DFT results

formula; space group; case; method; remark; formation energy [eV per atom]
Co2PdAl4; #44; -; r²SCAN; -; -0.30
BaSnBi2; Cmcm; -; MACE-MPA-0 (machine-learned potential); -; -0.43
Hf2NbB6; P6/mmm; -; RPA@r2SCAN; -; -0.92
Ti2Ni3Rh3; #166; -; GGA-PBEsol; -; -0.55
Pd2Ge; #194; -; AM05; -; -0.45
Y4BiSb3; Cmmm; -; DFT-LDA; doubtful: it includes the strain energy of another functional's geometry; -1.17
C6H10INO2; P-1; -; vdW-DF2; doubtful: it includes the strain energy of another functional's geometry; -0.35
Ru2NiAgAl6; #38; -; r²SCAN; -; -0.50
Ga6InN2As5; #8; -; r²SCAN; -; -0.27
Rb2KHg3Sb2; #166; -; HSE; doubtful: it includes the strain energy of another functional's geometry; -0.13
Ru2CuAl2Ga; #139; -; GGA-PBEsol; -; -0.47
VMo3B4; #36; Cmc21 order with 40% unlike pairs; r2SCAN-L; doubtful: it includes the strain energy of another functional's geometry; -0.54